Simulation summary

RbLiTa2O6 (Amm2), (001)-plane biaxial strain: -3%, cell clamped out of plane by GGA-PBE (remark: doubtful) => hole mass (harmonic mean over directions) 1.614 m_e
Cs2CuBiF6 (P4/mmm) by GGA-PBEsol => formation energy -2.19 eV per atom
CsBa2Br5 (I4/mcm) by r²SCAN => theoretical smallest direct gap 4.905 eV
diamond cubic Si, P = 1.5 GPa by LDA => bulk modulus 103 GPa; vs experiment: Si (Fd-3m) at ambient pressure: bulk modulus = 99 GPa (experimental reference value)